At the r2SCAN level, Mg at the Σ11 (332)[1-10] symmetric tilt grain boundary in fcc Cu (substituting for Cu 3.6 Å from the boundary plane, one solute atom per 1.20 nm²) (remark: this method missed its lab check) shows an impurity segregation energy with respect to the substitutional position in bulk Cu (negative = attractive) of -0.23 eV.